First-principles data

[r2SCAN+rVV10] amorphous Si₃N₄ with 4.3 NH₂/nm² and 4.3 NH/nm², band of the antisymmetric N-H stretch of hydrogen-bonded NH2 bonded to Si (one mode per cell) at the reacting site after the step N-H* + Hf(NMe2)4 → N-Hf(NMe2)3* + HNMe2, 1.2 nm² cell (remark: such values missed their lab check in r2SCAN+rVV10; one small patch, and a learned potential made the glass; the product may have lower forms; rough for a hydrogen-bonded group): anharmonic vibrational frequency in the Morse approximation = 3472 cm^-1
[r2SCAN+rVV10] low-cristobalite SiO₂(101) (single-silanol coverage: 4.9 nm⁻²), band of the O-H stretch of weakly hydrogen-bonded OH bonded to Si (the higher in wavenumber of 2 such; 2 modes per cell) at the reacting site before the step Ge-O-H* + HfCl4 → Ge-O-HfCl3* + HCl (earlier: GeCl4 binds at O-H and loses Cl as HCl, then H2O replaces the grafted group's Cl with OH, releasing HCl (three times)), 1.6 nm² cell (remark: such values missed their lab check in r2SCAN+rVV10; rough for a hydrogen-bonded group): anharmonic vibrational frequency in the Morse approximation = 3573 cm^-1
[r2SCAN+rVV10] AlN(10-10), with one OH on each top Al and one H on each top N, band of the N-H stretch of weakly hydrogen-bonded NH bonded to three Al (the higher in wavenumber of 2 such; one mode per cell) at the reacting site after the step O-H* + MoO2Cl2 → O-MoO2Cl* + HCl, 0.9 nm² cell (remark: the product may have lower forms; rough for a hydrogen-bonded group): anharmonic vibrational frequency in the Morse approximation = 3223 cm^-1
[r2SCAN+rVV10] hydroxylated (1̄11) surface of monoclinic HfO₂ with 2.3 terminal OH/nm² and 2.3 bridging OH/nm², band of the O-H stretch of hydrogen-bonded OH bonded to two Hf (the lower in wavenumber of 2 such; one mode per cell) at the reacting site after the step O-H* + Si(nPr)Cl3 → O-Si(nPr)Cl2* + HCl, 1.3 nm² cell (remark: such values missed their lab check in r2SCAN+rVV10; the product may have lower forms; rough for a hydrogen-bonded group): anharmonic vibrational frequency in the Morse approximation = 2997 cm^-1
[r2SCAN+rVV10] (0001)-oriented α-Al₂O₃ with a hydroxylated surface (15.3 bridging OH sites/nm²), band of the O-H stretch of weakly hydrogen-bonded OH bonded to two Al (the higher in wavenumber of 2 such; one mode per cell) at the reacting site before the step O-SiMe3* + TiCl4 → O-TiCl3* + SiMe3Cl (earlier: SiMe3(NMe2) binds at O-H and loses NMe2 as HNMe2), 1.4 nm² cell (remark: such values missed their lab check in r2SCAN+rVV10; rough for a hydrogen-bonded group): anharmonic vibrational frequency in the Morse approximation = 3699 cm^-1
[r2SCAN+rVV10] amorphous InGaZnO4 with 6.9 OH per nm², band of the O-H stretch of hydrogen-bonded OH bonded to Ga and In (one mode per cell) at the reacting site after the step O-AlCl2* + H2O → O-AlCl(OH)* + HCl (earlier: AlCl3 monomer binds at O-H and loses Cl as HCl), 1.2 nm² cell (remark: such values missed their lab check in r2SCAN+rVV10; one small patch, and a learned potential made the glass; noisy force constants; the product may have lower forms; rough for a hydrogen-bonded group): anharmonic vibrational frequency in the Morse approximation = 2967 cm^-1
[r2SCAN+rVV10] hydroxylated MgO(111), bridging OH density 13.1/nm², band of the O-H stretch of weakly hydrogen-bonded OH bonded to Hf and three Mg (the higher in wavenumber of 2 such; one mode per cell) at the reacting site after the step O-H* + Hf(NMe2)4 → O-Hf(NMe2)3* + HNMe2, 0.9 nm² cell (remark: such values missed their lab check in r2SCAN+rVV10; the product may have lower forms; rough for a hydrogen-bonded group): anharmonic vibrational frequency in the Morse approximation = 3577 cm^-1